{"compound": "InCrBr7", "space_group": "P-1", "method": "r2SCAN+U+rVV10", "remark": "the magnetic order is undecided", "maximum magnetic moment on an individual atom [Bohr magnetons]": 2.91, "μ_0M_s [T]": 0.13, "E(lowest non-FM order) − E(FM) [meV per magnetic atom]": -1}
{"compound": "Bi2FeTe5", "space_group": "P21/c", "method": "r2SCAN+rVV10", "ρ [g/cm3]": 7.07, "decomposition energy (negative if stable) [meV per atom]": 44, "cohesive energy per atom [eV atom⁻¹]": 2.98}
{"compound": "CuNiCoSnS4", "space_group": "P1", "method": "r2SCAN+rVV10", "formation energy per atom [eV atom⁻¹]": -0.43}
{"compound": "NaLaTc2O6", "space_group": "Pmc21", "system": "(0 1 1)-oriented surface", "method": "DFT (r2SCAN)", "E_surf [J/m^2]": 1.28}